Calculated properties

1. L11 NiCu (space group R-3m): WC magnetic moment per atom 0.10 μ_B/atom